{"compound": "Cu₃Sn", "space_group": "P6₃/mmc, no. 194", "system": "substitutional antimony impurity at the copper site, 1 in every 18 substituted", "method": "DFT (PBEsol)", "average DOS within approximately ±0.4 eV of the Fermi level [states/eV per atom]": 0.285}